DFT results

| crystal | space group | system | theory | remark | result |
|---|---|---|---|---|---|
| LaCa3Ge2 | Pmc2_1 | (110) surface, t_film = 4.2 Å | r2SCAN meta-GGA | - | density of states within about 0.2 eV of the Fermi energy 0.603 states/eV per atom |
| TaAs | P6_3/mmc | - | SOGGA | - | density of states within about 0.2 eV of the Fermi energy 0.324 states/eV per atom; avg. Fermi velocity v_F 3.798 10⁵ m/s |
| ordered MgIn0.8Al0.2 | P4/mmm | (110) surface, t_film = 4.5 Å | HSE06 hybrid DFT | doubtful | density of states within about 0.2 eV of the Fermi energy 0.429 states/eV per atom |
| rock-salt YS | Fm-3m | (001) surface, t_film = 10.9 Å | r2SCAN meta-GGA | - | density of states within about 0.2 eV of the Fermi energy 0.490 states/eV per atom |
| Ni4S | P-421c | (001) surface, 7.5 Å film | MS1 | - | density of states within about 0.2 eV of the Fermi energy 1.211 states/eV per atom |
| GaIrCaBa | R3m | (11-20) surface, t_film = 6.5 Å | GGA-PBEsol | - | density of states within about 0.2 eV of the Fermi energy 0.773 states/eV per atom |
| Pd2ScMg2 | P-3m1 | - | r²SCAN+SOC | - | density of states within about 0.2 eV of the Fermi energy 0.531 states/eV per atom |
| TaMo | I4/mmm | - | BEEF-vdW | - | density of states within about 0.2 eV of the Fermi energy 0.604 states/eV per atom |